Simulation summary

DFT-r2SCAN predicts that BaF₆Sr₂ (I4/mmm) has a maximum polar LO phonon wavenumber of 373 cm-1.
r2SCAN and r2SCAN+rVV10 gives selenium monosulfide (SeS) (P1) a maximum polar LO phonon wavenumber of 436 cm-1.
r2SCAN and r2SCAN+rVV10 gives BeCd₄Te₅ (I-4) a maximum polar LO phonon wavenumber of 423 cm-1.
r2SCAN+U and HSE06 gives MgMn₂O₆Sn (R3) a maximum polar LO phonon wavenumber of 651 cm-1.